Simulation summary

Formula & Space group & Theory & Magnetization M [Bohr magnetons per atom] \\
\hline
BiIn2Te3 & #71 & r2SCAN+rVV10 & 0.0 \\
Lu2Si2O7 & #96 & r2SCAN & 0.0 \\
YZn16Hf7O32 & C2/m & r2SCANh & 0.0 \\
HfTiN2 & #166 & r2SCAN & 0.0 \\
Hf2Ti3C4 & C2/m & r2SCAN & 0.0 \\
PbTcO3 & Fd-3m & r2SCAN & 0.5 \\
CaGa2S4 & Cccm & r2SCAN & 0.0 \\
Tl3MnO4 & P63 & r2SCAN+U & 0.2 \\